formula & case & theory & remark & mean hydrogen–palladium ICOHP for added hydrogen bound to 3 palladium atoms in a face-centered cubic hollow site [eV] & mean H–Pd bond index ICOBI at the fcc adsorption site (added H coordinated by 3 Pd) \\
\hline
clean Pd(111) surface after uptake of 15.3 H atoms/nm² & 0.79 nm² surface cell & r2SCAN+rVV10 & from a provisional projection; its electronic state is in doubt; r2SCAN+rVV10's magnetism here may be an artefact & -1.65 & 0.24 \\